(0001) Pt2Si3 surface [P6_3/mmc], thickness t = 6.0 Å
functional: rev-vdW-DF2
remark: doubtful
electronic density of states near the Fermi level (within about 0.2 eV): 0.375 states/eV per atom

(110) CsCl-type HfCo surface, thickness t = 4.5 Å
functional: PW91
remark: doubtful
net magnetization: 0.00 μB/atom

HfNbCN [R3m]
functional: PBEsol
V/N: 11.3 A^3/atom

AgCuGa2O4 [P-6m2], neutral interstitial gallium, cell size N_atoms = 32
functional: PBEsol
maximum host-atom displacement Δr_max: 1.838 Å